Simulation summary

According to r²SCAN, rhombohedral Al<sub>5</sub>Co<sub>2</sub>Ru<sub>3</sub> (R-3m) (pressurized to 3 GPa) has a cell volume per atom of 12.4 Å3/atom.